Calculated properties

Q: What does RPBE on rescaled PBEsol geometries give for an A-step kink (close-packed edge, square microfacet) on (111) terraces of cobalt in No. 225 (unreconstructed, from the vicinal (659) surface with kinks 8.6 Å apart and terraces 8.1 Å wide) (remark: the same calculation in r2SCAN+rVV10 missed its lab check)?
A: The kink formation energy Ek is 147 meV, the estimated mean separation of thermally excited kinks (25 °C, independent-kink approximation) is 37 nm, the estimated mean separation of thermally excited kinks (200 °C, independent-kink approximation) is 4.7 nm and the estimated mean separation of thermally excited kinks (400 °C, independent-kink approximation) is 1.8 nm.